Computed values

When the band of the O-H stretch of OH bonded to Hf (the 2nd highest in wavenumber of 3 such; one mode per cell) at the reacting site before the step Hf-O-H* + SiH(NMe2)3 → Hf-O-SiH(NMe2)2* + HNMe2 (earlier: HfCl4 binds at O-H and loses Cl as HCl, then H2O replaces the grafted group's Cl with OH, releasing HCl (three times)) on α-cristobalite SiO2(101) with 4.9 single silanols per nm² (1.6 nm² cell) is calculated with rev-vdW-DF2 (remark: not checked against measurements), the out-of-plane IR intensity per cell is 0.6 km/mol.